| formula | space group | case | method | remark | result |
|---|---|---|---|---|---|
| Ta(110) with Mn in a quarter of its top layer | - | - | GGA-PBEsol | the clean slab's structure differs between functionals; the added element's arrangement is assumed | work function φ 4.61 eV |
| H-covered Ge(001)-2×1 | - | reaction Si2H6(g) + H* → Si2H5* + H2(g) (exchange with a surface group; the molecule's Si atom gives one of its own H atoms to the leaving group, and takes the surface's) at a surface Ge atom, 2.56 nm² cell | r2SCAN+rVV10 | - | d(Si–Ge) at the TS (bond formed) 3.77 Å; d(Si–H) at the TS (bond formed) 2.66 Å; TS distance between the two H atoms that become bonded 1.10 Å; TS bond length of the shorter of the two Si–H bonds that are cleaved 1.55 Å; R(Si-H) in the transition-state geometry, longer of the two bonds broken 1.64 Å; TS bond length of the Ge–H bond that is cleaved 1.54 Å |
| clean (110) surface of GaAs | - | C atom (bonded to 3 H and Pt; C-Pt 2.06 Å; one of 2 alike) of intact adsorbed Pt(MeCp)Me3, coverage 0.74 per nm² | r2SCAN+rVV10 | partly dissociated, with a bond stretched by over 18% | C-H bond distance 1.09 Å; vertical distance above the highest heavy atom of the adsorbate-free surface 4.2 Å |
| interstitial O near the interface of amorphous Al2O3 on amorphous InGa3Zn2O8 | - | 2.2 Å into the amorphous InGa3Zn2O8 from interface 1, bonded to 1 Al + 1 In + 1 Zn at charge +2, bonded to 2 Al + 1 Ga + 1 Zn at charge -2 | TASK | one site in one model; a metastable level in HSE06; the glass itself may hold the carrier; the defect moves or rebonds away from this site; not converged with the cell's size; the same calculation in HSE06 missed its lab check | +2/+1 trap level above the valence band edge of amorphous InGa3Zn2O8 0.29 eV |
| baddeleyite (zirconium dioxide) | - | substitutional Sr impurity at the Zr site (Sr(Zr)), net spin 1 μB at charge -1 and 0 μB at charge -2 | HSE | one charge is never the lowest (negative U); such barriers missed their lab check, and real ones can be far lower | electron capture barrier Eb (classical, CCD, initial charge state q = -1) 0.83 eV |
| the gas-phase reaction HfCl3(OiPr) → HfHCl3 + Me2CO | - | - | transition-state theory on ωB97M-V | not checked against measurements; the saddle lies below the separated products | log10 of the high-pressure-limit rate constant in s⁻¹ at 400 °C -1.7 |
| individual Ni atom on the (211) surface of Mo | - | - | r2SCAN+rVV10 | the slab's magnetism may be an artefact | closest Mo separation at the diffusion saddle point (lowest-barrier hop) 2.35 Å; adatom height at the transition state of the easiest hop, relative to the clean surface's outermost atom 1.14 Å; Bader charge in the transition state (TS) of the easiest hop -0.39 e; absolute Hirshfeld spin moment of the adatom at the saddle point of the easiest hop 0.02 Bohr magnetons |
| zinc-blende GeSi | - | substitutional Rh impurity at the Ge site (Rh(Ge)), ordered model, neutral, 1 unpaired electron | HSE | rough, as its electronic state depends on the k-points | interatomic separation r(Rh-Si) for the 3 Si atoms closest to Rh 2.31 Å; Rh–Si bond-stretching force constant (3 nearest Si neighbours) 8.4 eV/Å²; distance between Rh and its 4th closest Si neighbour 2.32 Å; Rh–Si stretching force constant for the 4th nearest Si atom 9.1 eV/Å² |
| tetragonal SrTiO3 | I4/mcm | Os on Ti's site, net spin 0 μB at charge +4 and 1 μB at charge +3 | DD-r2SCAN | the carrier changes its orbital on the way; depends on the cell's size; may include a distortion of the host itself; such barriers missed their lab check, and real ones can be far lower | Marcus activation energy for electron capture by the defect in charge state +4 1.51 eV; classical hole capture barrier at charge +3 from the configuration coordinate diagram 0.00 eV; Marcus barrier height for hole trapping at the defect with charge +3 0.00 eV |
| Al2O3/GaN(0001) stack | - | Ga atom (bonded to 2 O at 1.87 to 2.07 Å and 2 N at 1.96 to 1.97 Å; 2.6 Å from the defect's centre; 0.5 Å into the GaN from the interface at the Ga face (0001) of GaN) at an N vacancy with added 2 F (charge +1; 1.1 Å into the GaN from the interface at the Ga face (0001) of GaN) in a stack | r2SCAN ΔSCF on HSE06 geometries | atoms' shifts narrowly missed their lab check; one small model of the interface; the glass has partly ordered; includes a wider rearrangement of the stack | Ga 2p binding energy minus its average over interior sites of the GaN without the defect 1.16 eV |
| N_O with added H near the a-SiO2/a-InGaZnO4 interface | - | 6.3 Å into the amorphous InGaZnO4 from interface 2 | HSE | one site in one model; one charge is only metastable; the glass itself may hold the carrier; includes a wider rearrangement of the stack; an unsure charge correction; this method missed its lab check | +2/+1 trap level above the valence band edge of amorphous InGaZnO4 2.83 eV |
| rs-MgO (16-f.u. supercell, 2 Mg replaced with Be) | - | one quasi-random cell, (111) film at -1% biaxial strain, space group P1, pseudocubic axes a ≤ b ≤ c | DFT-LDA | the same calculation in r2SCAN+rVV10 missed its lab check; r2SCAN+rVV10 missed a lab check of how strain shifts anatase's soft mode | frequency of the soft mode polarized along a 405 cm^-1; soft-mode share of the b-axis lattice permittivity 0.14; soft-mode dielectric strength normalised to the sum over all polar phonons (E ∥ c) 0.30 |
| nickel disilicide (NiSi2) | Fm-3m, no. 225 | fluorite-type structure, in tension along [111], other stresses relaxed | r²SCAN | - | bond length d of the most stretched Si–Si pair at a tensile strain of 0% 2.692 Å; bond length d of the most stretched Si–Si pair at a tensile strain of 1% 2.707 Å; bond length d of the most stretched Si–Si pair at a tensile strain of 2.5% 2.731 Å; bond length d of the most stretched Si–Si pair at a tensile strain of 5% 2.779 Å; bond length d of the most stretched Si–Si pair at a tensile strain of 7.5% 2.831 Å; bond length d of the most stretched Si–Si pair at a tensile strain of 10% 2.891 Å |
| hydroxylated bixbyite In2O3(111), with 3.4 bridging OH per nm² | - | reaction O-GaCl2* + H2O → O-GaCl(OH)* + HCl (co-reactant's ligand exchange; following O-H* + GaCl3 → O-GaCl2* + HCl; the grafted Ga is bonded to one O and one OH of the surface), 1.78 nm² cell | RPBE//r2SCAN+rVV10 | not checked against measurements | adsorption energy of the reactant before it reacts (negative values mean binding) -0.46 eV; reaction energy from separated reactants to separated products 0.59 eV; energy of reaction from isolated reactants to adsorbed products, before any product desorbs 0.48 eV; desorption energy of the gas-phase product 0.11 eV |
| antipolar orthorhombic (Pbca) ZrO2 with Er on 6.25% of the cation sites and compensating vacancies on 1.56% of the O sites | - | clamped to the polar phase's (001) plane at 0% biaxial strain, in its own lowest orientation, one quasi-random Zr30Er2O63 cell | r²SCAN | not checked against measurements | smallest of the three pseudocubic lattice parameters 5.068 Å; middle pseudocubic lattice parameter 5.086 Å; longest pseudocubic lattice parameter 5.294 Å |
| copper(I) oxide (Cu2O) | Pn-3m, no. 224 | H at an interstitial site (H(i)), net spin 1 μB at charge 0 and 0 μB at charge -1, in a metastable form at charge 0 | DD-r2SCAN | one vibration describes it poorly; from an extrapolated curve; such barriers missed their lab check, and real ones can be far lower | Marcus activation energy for electron capture by the defect in charge state 0 0.61 eV; classical hole capture barrier at charge -1 from the configuration coordinate diagram 1.79 eV; Marcus barrier height for hole trapping at the defect with charge -1 0.45 eV |
| the reaction CH3CH2I* → CH3CHI* + H* on Ir(111) precovered with 1.9 hfac per nm² | - | 1.61 nm² cell, hfac: hexafluoroacetylacetonate | r2SCAN+rVV10//rev-vdW-DF2 | not checked against measurements | ΔE_rxn (species adsorbed separately) 0.02 eV |
| amorphous In-Zn oxide (In:Zn = 1:5) | - | O atom (bonded to 1 In and 3 Zn; 3.10 Å from the defect) at an O vacancy (charge +2; the missing O was bonded to 4 Zn; nearest metals Zn at 1.9 Å, Zn at 1.9 Å, Zn at 2.1 Å, Zn at 2.3 Å and Zn at 3.4 Å) | r²SCAN | such values missed their lab check; a learned potential made the glass; includes a lasting rearrangement of the glass; the sign means little, as η is near 1 | ¹⁷O C_Q 0.57 MHz; asymmetry ηQ of the quadrupole coupling tensor 0.93 |
| cleavage of Si3H8* into SiH3SiH2SiH2* + H* on a tetragonal MoSi2(112) slab terminated by Si and pre-covered by 4.0 PF3 per nm² | - | 1.24 nm² cell | rev-vdW-DF2 | the layer has a lower arrangement that the search missed; the surface itself rearranges; counts from the reactant's rearranged layer; the top may be too high, as its layer is in a higher form than the reactant's; the search may have missed a lower arrangement of the layer | dTS(Si-H), breaking bond 1.63 Å; magnitude of the TS imaginary frequency with the slab atoms held fixed 78 cm^-1; transition-state net Bader charge of the adsorbate -0.03 e; ZPE difference between transition state and initial state -0.05 eV |
| reaction SiH3CH3* → CH3* + SiH3* on Ni/Si-terminated NiSi(111) precovered with 8.6 CO per nm² | - | 1.16 nm² cell | rev-vdW-DF2 | not checked against measurements; the surface itself rearranges; the layer rearranges into a higher form than its reference, and a lower one may exist | ΔE_rxn (species adsorbed separately) -0.44 eV |
| pristine (111) facet of Al | - | ordered monolayer of the alkyne C20H38 (R-C≡CH → RCC* + ½ H2, R = octadecyl), 4.84 molecules per nm², 1 per cell | rev-vdW-DF2 | not checked against measurements | bare-substrate work function 4.32 eV |
| a-InGaZnO (In:Ga:Zn = 1:4:1) | - | O atom (bonded to 3 Ga at 1.81 to 1.95 Å), defect-free, quenched sample 7 | HSE06 on r2SCAN geometries | such values missed their lab check; a learned potential made the glass | ¹⁷O C_Q 6.20 MHz |
| the gas-phase ligand exchange Co(CH2CHCH2)(CO)3 + SiH2I2 → CoI(CO)3 + SiH2ICH2CHCH2 | - | - | r2SCAN-D4//ωB97X-D3(BJ) | not checked against measurements; part of the path wasn't followed, so the barrier may be higher | enthalpy of activation at 298 K (singlet pathway, from separated reactants) 135.5 kJ mol⁻¹ |
| amorphous Ga-Zn oxide (Ga:Zn = 1:2) | - | Zn atom (neighbours O at 1.94, 1.98 and 2.02 Å; H at 1.60 Å; nearest metal Zn at 2.65 Å; 1.6 Å from the defect) at an O vacancy holding one H (charge -1; as H on metal; the missing O was bonded to 1 Ga and 2 Zn; nearest metals Zn at 1.3 Å, Zn at 2.0 Å, Ga at 2.7 Å, Ga at 3.2 Å and Ga at 3.4 Å) | r2SCAN ΔSCF | not checked against measurements; a learned potential made the glass; metals trap two of the electrons, and in HSE06 such forms are almost never as stable as charge +1; without the cell's charged background, about 0.2 eV higher per unit of positive charge | Zn 2p core-level binding energy shift relative to the Zn average in the defect-free film 0.13 eV |